| compound | space group | system | theory | mean radial displacement of the defect's first coordination shell (positive outward) [Å] | largest atomic shift in the host crystal [Å] |
|---|---|---|---|---|---|
| lithium aluminum bromide LiAlBr4 | Cmmm | neutral vacant Li site (Va_{Li}), 48 atoms/cell | DFT-PBEsol | -0.052 | 0.124 |
| LaCuOTe | P4/nmm | neutral vacant Cu site (Va_{Cu}), 32 atoms/cell | DFT-PBE | -0.037 | 0.064 |
| α-Ga2O3 | R-3c | neutral vacant Ga site (Va_{Ga}), 40 atoms/cell | DFT-PBEsol | 0.155 | 0.254 |
| HfTa2C3 | I4/mmm | neutral Hf-on-Ta antisite, 30-atom cell | DFT-r2SCAN | 0.029 | 0.035 |
| NbWS4 | P-6m2 | neutral Nb-on-W antisite, 24-atom cell | PBE+D3(BJ) | 0.030 | 0.032 |
| rhombohedral MoS2 | - | neutral vacant Mo site (Va_{Mo}), biaxially strained by -1% in the (0001) plane, cell of 36 atoms | rev-vdW-DF2 | -0.012 | 0.040 |
| ordered AlSb0.75As0.25 | P-43m | neutral Sb-on-Al antisite (Sb_{Al}), 32 atoms/cell | DFT-PBE | 0.264 | 0.440 |
| ordered YSc0.5Al0.5N2 | R-3m | neutral Al-on-Sc antisite (Al_{Sc}), 32 atoms/cell | DFT (LDA) | -0.043 | 0.044 |
| SnSi2Ge3 | I-4m2 | neutral Sn-on-Ge antisite (Sn_{Ge}) (next to 2 Si and 2 Sn), 30 atoms/cell | DFT-PBEsol | 0.130 | 0.133 |
| CaZrPt6 intermetallic | P4/mmm | neutral vacant Pt site (Va_{Pt}) (next to 8 Pt and 4 Zr), 32 atoms/cell | DFT-PBE | -0.052 | 0.054 |
| K2SbNbO6 | Pmm2 | neutral K-on-Sb antisite, 40-atom cell | DFT-PBEsol | 0.265 | 1.489 |
| Nb2S2SeTe | P3m1 | neutral Se vacancy, 24-atom cell | PBE+D3(BJ) | 0.193 | 0.261 |
| ordered Ga0.5Al1.5O3 | R3 | neutral Ga-on-Al antisite (Ga_{Al}) (site 2 of 3), 40 atoms/cell | DFT-PBEsol | 0.050 | 0.063 |
| ordered W0.5Mo0.5Te2 | P-6m2 | neutral vacant W site (Va_{W}), 24 atoms/cell | rVV10 | -0.062 | 0.289 |
| Al2BP3 | I-4m2 | neutral vacant B site (Va_{B}), 30 atoms/cell | DFT-PBEsol | 0.134 | 0.217 |
| ordered Ge0.375Si0.625 | Cmm2 | neutral Si-on-Ge antisite (Si_{Ge}) (next to 1 Ge and 3 Si), 32 atoms/cell | DFT-r2SCAN | -0.036 | 0.037 |
| scandium indium nitride Sc6InN7 | C2/m | neutral vacant Sc site (Va_{Sc}) (site 1 of 3), 28 atoms/cell | DFT-PBEsol | 0.147 | 0.155 |
| half-Heusler TaFeSb | F-43m | neutral Fe-on-Sb antisite (Fe_{Sb}), 24 atoms/cell | DFT-r2SCAN | -0.057 | 0.057 |
| RuCoAl4 intermetallic | R-3m | neutral vacant Al site (Va_{Al}) (10-fold site), 24 atoms/cell | DFT-PBEsol | -0.093 | 1.013 |
| Ti3CN2 | I4/mmm | neutral vacant C site (Va_{C}), 30 atoms/cell | DFT-r2SCAN | 0.098 | 0.146 |
| Li4AgCuBi2 intermetallic | R3m | neutral vacant Cu site (Va_{Cu}), 32 atoms/cell | DFT-PBE | -0.079 | 0.354 |
| ordered Hg0.5Zn0.5O | P3m1 | neutral vacant O site (Va_{O}) (4-fold site), 36 atoms/cell | DFT-PBE | 0.047 | 0.596 |
| Hf3ZrO8 | Pmm2 | neutral Hf vacancy (site 1 of 2), 24-atom cell | DFT-PBEsol | 0.138 | 0.180 |
| β-SrSi2 | - | neutral vacant Sr site (Va_{Sr}), 30 atoms/cell | DFT-PBE | -0.040 | 0.098 |